First-principles data

compound, case, method, BTE-calculated κ_latt in the direction of easiest heat flow at 100 K (DFT-HSE06) [W/m-K], average lattice thermal conductivity without isotope scattering at 100 K from the Boltzmann transport equation using HSE06 [W/m-K], "four-phonon scattering fraction for heat-carrying phonons at 100 K (BTE, HSE06) [%]", "phonon mean free path at 50% cumulative lattice thermal conductivity at 100 K (BTE, HSE06) [nm]", BTE-calculated a-axis lattice thermal conductivity κ_L at T = 100 K at the HSE06 level [W/m-K], lattice thermal conductivity κ_b at 100 K from HSE06 BTE calculations [W/m-K]
chalcopyrite MgGeAs2, temperature: 100, HSE06 hybrid DFT, 69.54, 69.66, 2.2, 942.0, 60.98, 60.98